LDA run on half-Heusler NbIrGe (F-43m) (remark: doubtful) finished: hole mass (harmonic mean over directions) = 0.655 m_e
PBEsol run on Ge3PtSr (I4mm, tetragonal), +2.4% uniaxial strain along [001] finished: density of states within about 0.2 eV of the Fermi level = 0.317 states/eV per atom, energy relative to the unstrained cell = 2.789 meV/atom, uniaxial stress, positive in tension = 1.947 GPa
PBEsol run on Cu3BS4 (I-42m) finished: volume = 15 Å³/atom
optB88-vdW run on AgGa4InS4Se4 (P-42m, tetragonal) finished: volume = 24 Å³/atom
SevenNet-l3i5 (machine-learned potential) run on Mn6N (P-31m) finished: lowest optical phonon at the zone centre (negative if imaginary) = 76.11 cm⁻¹
PBEsol run on N2SrTi (R-3m, rhombohedral) finished: bulk modulus = 173 GPa
PET-OMAD-S+D3(BJ) (machine-learned potential) run on AuLiMgZr (F-43m, cubic) finished: bulk modulus = 101 GPa
SevenNet-0 (machine-learned potential) run on Sr5CaAg4Zn2 (C2/m), at 4 GPa (remark: without LO-TO splitting) finished: highest zone-center phonon frequency = 154 cm-1
HSE03 run on ordered SrMgPtSi1.5Ge0.5 (C2, monoclinic) (remark: doubtful) finished: density of states within about 0.2 eV of the Fermi level = 0.326 states/eV per atom
PBEsol run on Sn4SiGe5 (Imm2), -1% biaxial strain in the (010) plane finished: lowest optical phonon at the zone centre (negative if imaginary) = 34.20 cm⁻¹
HSE06+BSE run on CsPbTlCl6 (P312) finished: binding energy of the lowest direct exciton = 1.421 eV, energy of the lowest bright exciton = 1.709 eV
EV93 run on Hf2NbC2N (I4mm) finished: resistivity times mean free path, ρλ (along c) = 18.74 10⁻¹⁶ Ω m²